Formula  Case  Functional  Remark  Result
sphalerite-structure ZnO:(Na,Sc) with 25 at.% Na and 25 at.% Sc relative to all cations  stress-free, one quasi-random Zn24Na12Sc12O48 cell  DFT (r2SCAN)  not checked against measurements  a-axis lattice parameter 4.729 Å
anatase cell of 16 TiO2 units with 2 Y and 1 Mo occupying Ti positions  lowest arrangement found, stress-free, space group P1, the ideal anatase cell's axes a ≤ b  r2SCAN+rVV10  not checked against measurements  cell length a 3.781 Å; lattice parameter b 3.837 Å; c lattice parameter 10.020 Å; volume per formula unit 36.35 Å³; greatest deviation of any interaxial angle from 90° 0.2 deg